Computed values

Task: estimate the r2SCAN+SOC result for PdScY(10-10) surface (space group P-62m) (thickness t = 12.2 Å).
Answer: E_vac − E_F 2.81 eV

Task: estimate the DFT-PBEsol result for FeTaB(10-10) surface (space group P-62m) (thickness t = 20.5 Å).
Answer: E_vac − E_F 3.92 eV

Q: What does DFT-HSE06 give for Y2SiSe(11-20) surface (space group R-3m) (thickness t = 6.1 Å)?
A: The E_vac − E_F is 3.75 eV.

Task: estimate the TM result for NiPtFe2(100) surface (space group I-4m2) (thickness t = 7.3 Å).
Answer: E_vac − E_F 4.68 eV

Q: What does WC give for the (100) surface of WPt5 (space group Cmmm) (7.8 Å film)?
A: The E_vac − E_F is 5.21 eV.

Task: estimate the DFT-PBEsol result for SnPb4Te5(100) surface (space group I4/mmm) (thickness t = 6.8 Å) (remark: doubtful).
Answer: E_vac − E_F 4.21 eV

Task: estimate the DFT-r2SCAN result for the (110) surface of Bi2Pd (space group Fm-3m) (9.5 Å film).
Answer: E_vac − E_F 4.19 eV

Task: estimate the DFT-PBEsol result for PdLaSb2(100) surface (space group P4/nmm) (thickness t = 6.7 Å).
Answer: E_vac − E_F 3.89 eV

Q: What does DFT-r2SCAN give for a (110) film of Mg2ZrTi (about 8 Å thick, with Li for the outermost Mg) (remark: doubtful: the cells may be in different spin or electronic states, so their differences needn't come from the stated change)?
A: The E_vac − E_F is 3.14 eV.

Task: estimate the DFT-r2SCAN result for Ru4WTa5(110) surface (space group P4/mmm) (thickness t = 9.0 Å).
Answer: E_vac − E_F 4.64 eV

Task: estimate the HISS result for a (110) film of Fe2Ge (about 11 Å thick, with Mn for the outermost Fe) (remark: doubtful).
Answer: E_vac − E_F 4.18 eV

Task: estimate the DFT-r2SCAN result for PdPtCoV(100) surface (space group I-4m2) (thickness t = 5.6 Å) (remark: doubtful).
Answer: E_vac − E_F 4.53 eV